DFT results

1. Be2Cd2HgTe5 [Cm, No. 8], Cl atom occupying a Te lattice site (ClTe) (next to 1 Cd and 3 Hg), 1 in 15: LDA cell length a 7.359 Å, lattice parameter b 4.171 Å, c lattice constant 18.16 Å, ⟨dNN⟩ (dopant site, 4-fold coordination) 2.790 Å, relative change in mean atomic volume -2.453 %